Calculated properties

* TaMnIrZn in I-4m2: r²SCAN field gradient's asymmetry (Ta) 0.35, field gradient Vzz (Mn) -0.45 ×10²¹ V/m²
* PdPtCu3 in C2/m: r²SCAN field gradient's asymmetry (Pd) 0.09, field gradient Vzz (Pt) 4.61 ×10²¹ V/m², field gradient's asymmetry (Pt) 0.66
* Ru3Ir in P63/mmc: r²SCAN field gradient's asymmetry (Ru) 0.56, field gradient Vzz (Ir) -1.97 ×10²¹ V/m², field gradient's asymmetry (Ir) 0.00
* Y4Au2O in P21/m: r²SCAN field gradient's asymmetry (O) 0.37
* Ti2FeCoIr2In2 in P-4m2: r²SCAN field gradient's asymmetry (Co) 0.34
* Ir7Sn4B3 in P63/m: r²SCAN field gradient's asymmetry (B) 0.03
* LaYPt2 in Amm2: r²SCAN field gradient's asymmetry (La) 0.00
* TlOsOBr4 in C2/m: r2SCAN+rVV10 field gradient's asymmetry (Tl) 0.17, field gradient Vzz (Os) -16.7 ×10²¹ V/m², field gradient's asymmetry (Os) 0.22, quadrupole coupling size (Os) 348 MHz, highest NQR line (Os) 175 MHz
* Ta2Co2Au in P4/mbm: r²SCAN field gradient's asymmetry (Ta) 0.38
* CrNi3Pt in C2/m: r²SCAN field gradient's asymmetry (Cr) 0.18, field gradient Vzz (Pt) -5.70 ×10²¹ V/m², field gradient's asymmetry (Pt) 0.95
* CoIrPt14 in Amm2: r²SCAN field gradient's asymmetry (Co) 0.69, field gradient Vzz (Ir) 2.52 ×10²¹ V/m², field gradient's asymmetry (Ir) 0.81
* Nb2FeCoIr2Zn2 in P-4m2: r²SCAN field gradient's asymmetry (Fe) 0.40